An O atom (bonded to 2 In and 1 Zn; 3.41 Å from the defect) at an O vacancy holding one H (charge -1; as H on metal; the missing O was bonded to 3 In and 1 Ga; nearest metals Ga at 1.9 Å, In at 2.6 Å, In at 2.7 Å, In at 3.1 Å and Ga at 3.2 Å) in low-density a-InGaZnO$_{4}$ (ρ = 5.53 g/cm³) was studied in HSE06 on r2SCAN geometries (remark: such values missed their lab check; a learned potential made the glass; metals trap two of the electrons, and in HSE06 such forms are almost never as stable as charge +1; includes a lasting rearrangement of the glass), where its quadrupole coupling C_Q of ¹⁷O equals 4.99 MHz.